{"formula": "CaMnAl₆ intermetallic", "sg": "P4/mmm, tetragonal", "xc": "DFT-PBEsol", "cell volume per atom [Å3/atom]": 19}